DFT results

[r²SCAN+rVV10 on rev-vdW-DF2 geometries] bare rutile SnO2(110), ordered monolayer of the carboxylic acid C9H18O2 (R-COOH → RCOO* + H*, R = octyl, H* on a surface anion) (remark: not checked against measurements; sensitive to the slab's thickness; a small difference, which magnifies errors; at one density or more, not every molecule is bonded to the surface; at one density or more, protons moved, so the layer isn't quite the equation's product): reaction energy per additional molecule as coverage goes from 3.11 to 4.66 nm⁻² (negative if favourable) = -1.5 eV
[r²SCAN on HSE06 geometries] 3C-SiC, vanadium on the Si site, 3C polytype, charge 0, spin 1/2, about D2d symmetry, nucleus: Si with 4 C at 1.87 to 1.89 Å, 3.1 Å from the atom with the most spin, mean of 8 alike: spin density integrated over the atom's Voronoi cell = 0.009 electrons
[ωB97M-V/SMD//B3LYP-D4] reaction in which HF2⁻, accompanied by NH4⁺, splits the Si–N bond of the silicon nitride model fragment Si(OH)F2-NHSiH3 in an aqueous medium, explicit solvation by 3 extra waters, 1 molar etchant in preassociated form, associative channel (remark: this method missed its lab check; ωB97M-V's Si-N barriers are far below those from measured etch rates): Gibbs free energy of activation ΔG‡ at 25 °C for the greatest climb from the reactants or any previously reached minimum = 26.8 kJ/mol, log10 of the Eyring rate constant per bond (s⁻¹) at 25 °C and 1 M preassociated etchant = 8.1
[DFT-r2SCAN] α-GaN, Os on the Ga site (Os_{Ga}), energetically preferred configuration in each charge state (remark: not checked against measurements): lowest eigenvalue of the elastic dipole tensor in charge state +1, with the Fermi level at the VBM (positive for lattice expansion) = 1.7 eV, intermediate principal value of the elastic dipole tensor (positive = expansive) for charge state +1, Fermi level at the VBM = 6.8 eV, largest principal value of the elastic dipole tensor in charge state +1 with the Fermi level at the VBM (positive for lattice expansion) = 6.8 eV
[HSE06 on r²SCAN geometries] amorphous oxide with a metal composition of In:Ga:Zn = 2:1:3, O atom (bonded to 3 In and 1 Zn; 3.81 Å from the defect) at an O vacancy holding one H (charge +1; as H on metal; the missing O was bonded to 2 In and 2 Zn; nearest metals Zn at 2.0 Å, In at 2.1 Å, In at 2.4 Å, Zn at 2.5 Å and Zn at 3.5 Å) (remark: such values missed their lab check; a learned potential made the glass): C_Q (e²qQ/h) of ¹⁷O = 2.32 MHz
[RPBE//rev-vdW-DF2] reaction Ir(C2H4)2(acac)* → Ir(C2H4)(acac)* + C2H4* on Ir(111) precovered with 7.4 O per nm², 1.61 nm² cell, acac: acetylacetonate (remark: any barrier to entering the layer is left out): saddle-point energy with respect to the gaseous reactant = 2.43 eV
[r²SCAN+rVV10 + harmonic transition-state theory on rescaled r²SCAN geometries and vibrations] tetragonal TiAl (No. 123), Ar diffusing interstitially, fast-diffusion direction, parallel to the (001) plane (remark: not checked against measurements; run without spin, though r2SCAN would give the crystal moments; most of the impurity would be trapped at vacancies, so a measured diffusivity would be lower; reaching this path from the most stable site may cost more): common logarithm of the diffusion constant in m² s⁻¹ at 100 °C = -22.6, common logarithm of the diffusion constant in m² s⁻¹ at 400 °C = -15.3, common logarithm of the diffusion constant in m² s⁻¹ at 800 °C = -11.8, effective activation energy of diffusivity, −kB d(ln D)/d(1/T), at 400 °C = 1.22 eV, base-10 logarithm of the Arrhenius prefactor for diffusion in m²/s at 400 °C = -6.2
[optB86b-vdW on r²SCAN geometries] orthorhombic TiSi2 (No. 63), Ga on the Ti site (Ga_{Ti}) (remark: not checked against measurements): heat of solution of gallium (references: bulk Ga and bulk Ti) = 4.51 eV
[RPBE on r²SCAN+rVV10 geometries] NbN/Al0.86Sc0.14N/NbN stack in short circuit ((0001)-oriented wurtzite film, N-terminated (111) electrodes), single-domain film of 8 cation layers, zigzag-chain ordering of the minority cation, NaCl-type NbN coherently strained to the film (remark: not checked against measurements; an electrode reconstructed; an interface reacted): out-of-plane E-field in the film (negative if depolarizing) = -3.2 MV/cm
[r²SCAN+rVV10] perovskite SrZrO3 with 6 Hf for Zr in 8 formula units, one quasi-random cell, stress-free, space group P21/m (remark: not checked against measurements): O contribution to the valence band maximum = 0.94, Hf contribution to the conduction band minimum = 0.44, Zr contribution to the conduction band minimum = 0.40, Sr contribution to the conduction band minimum = 0.09, O contribution to the conduction band minimum = 0.07
[DFT-PBEsol] a-SiO2 (4.1 OH/nm²), band of the C-C stretch of CH3 bonded to C (mixed with the rock of CH3 bonded to C; the higher in wavenumber of 2 such; 2 modes per cell) at the reacting site after the step O-H* + SiMe3(NEt2) → O-SiMe2(NEt2)* + CH4, 1.5 nm² surface cell (remark: such values missed their lab check in r2SCAN+rVV10; one small patch, and a learned potential made the glass; the product may have lower forms): mean harmonic wavenumber weighted by IR intensity = 1020 cm⁻¹
[transition-state theory on HSE06//r²SCAN+rVV10 with r²SCAN+rVV10's prefactor] lone Ag adatom on an octahedrally coordinated (1T) SnS2 monolayer (remark: the same calculation in r2SCAN+rVV10 missed its lab check on barriers; the program warned about an electronic state; may depend on the cell and k-mesh): jump rate per path along the easiest diffusion direction at 25 °C = 2.3e+08 s⁻¹, jump rate per path along the easiest diffusion direction at 100 °C = 1.4e+09 s⁻¹, jump rate per path along the easiest diffusion direction at 250 °C = 1.1e+10 s⁻¹, jump rate per path along the easiest diffusion direction at 400 °C = 3.6e+10 s⁻¹